First-principles data

DFT (r2SCAN) predicts that ScTaB4 (space group Immm) has an absorption cross section per unit volume of a small sphere in water from 400 to 700 nm of 15 μm²/μm³ and an absorption cross section per unit volume of a small sphere in water from 700 to 1350 nm of 4.7 μm²/μm³.
DFT (r2SCAN) gives GaAu2Na6 (space group R-3m) an absorption cross section per unit volume of a small sphere in water from 400 to 700 nm of 30 μm²/μm³ and an absorption cross section per unit volume of a small sphere in water from 700 to 1350 nm of 9.9 μm²/μm³.
DFT (r2SCAN) gives Al4PtPd3Ca2 (space group P-4m2) an absorption cross section per unit volume of a small sphere in water from 400 to 700 nm of 34 μm²/μm³ and an absorption cross section per unit volume of a small sphere in water from 700 to 1350 nm of 3.1 μm²/μm³.
DFT (r2SCAN) gives SnRh (space group P63/mmc) an absorption cross section per unit volume of a small sphere in water from 400 to 700 nm of 22 μm²/μm³ and an absorption cross section per unit volume of a small sphere in water from 700 to 1350 nm of 5.3 μm²/μm³.